DFT results

According to DFT (r2SCAN), ScSn2TaO6 in Amm2 has a theoretical density of 6.680 g/cm³, an average nearest-neighbor distance ⟨d_NN⟩ of 1.993 Å, a lattice constant a of 8.012 Å, a b lattice parameter of 5.867 Å, a lattice parameter c of 5.916 Å and a mean Sn-site bond distance (CN = 3) of 2.250 Å. At the DFT (PBE) level, beta-Ge3N4 in #176 shows a calculated smallest valence-to-conduction band gap at the same k-point of 2.002 eV. According to MACE-MPA-0 (machine-learned potential), Li2NbBiO6 in #146 (+1.2% biaxial strain in the (0001) plane) has an atomic volume of 12.7 Å^3/atom. According to DFT (PBEsol), HfSiC2 in #186 (+1.5% biaxial strain in the (10-10) plane) has an atomic volume of 13.2 Å^3/atom.